Calculated properties

| compound | space group | case | method | remark | result |
|---|---|---|---|---|---|
| hexagonal CsNiF3 | P63/mmc | - | PBE+U | - | ΔHf -2.64 eV per atom |
| HfTe6TiZr | P3m1 | -0.75% biaxial strain parallel to (0001) | PBE+D3(BJ) | - | ε⊥ (normal to the (0001) plane) 0.423 % |
| sudburyite (palladium antimonide) | - | input structure in space group P63/mmc | RPBE | - | electronic density of states near the Fermi level (within about 0.2 eV) 0.480 states/eV per atom; average band velocity magnitude at EF 7.598 10⁵ m/s |
| TlSe-type InKS2 | - | in the unit cell of TlInS2 | DFT (r2SCAN) | - | min. optical phonon freq. at Γ (imag. as negative) 72.73 cm-1; average high-frequency dielectric constant 4.451; directionally averaged long-wavelength refractive index 2.110; optical birefringence (extraordinary minus ordinary) 0.286 |
| La2O6RuTi | P4/mmm | - | CHGNet 0.3.0 (machine-learned potential) | - | atomic volume 12.6 Å³ per atom |
| divanadium nitride | P-31m | in the unit cell of Ta2N | DFT (PBEsol) | - | average nearest-neighbour interatomic distance 2.118 Å; V-site bond length averaged over the 3 nearest neighbours 2.127 Å |
| Zn6SnO8 | Fm-3m | - | DFT (r2SCAN) | - | min. optical phonon freq. at Γ (imag. as negative) 61.39 cm-1 |
| Al6Cu2Rh | C2/m | at a pressure of 15 GPa | DFT (PBE) | doubtful | electronic density of states near the Fermi level (within about 0.2 eV) 0.263 states/eV per atom |
| Pb2ZnH6 | I4/mmm | - | PET-OMAD-S (machine-learned potential) | - | ΔHf 0.34 eV per atom |
| Sn3S5Se | P3m1 | -0.75% biaxial strain in the (0001) plane | PET-OMAD-S+D3(BJ) (machine-learned potential) | - | energy difference ΔE with respect to the unstrained lattice 1.070 meV atom⁻¹; mean biaxial stress (tension positive) -1.086 GPa |
| L12 TaCo3 | Pm-3m | +3% biaxial strain in the (111) plane | PW91 | - | electronic density of states near the Fermi level (within about 0.2 eV) 1.003 states/eV per atom; average band velocity magnitude at EF 2.450 10⁵ m/s |
| Ba2O6PbTi | Amm2 | +1.5% biaxial strain parallel to (001) | DFT (r2SCAN) | - | conduction-band effective mass 0.45 m0 |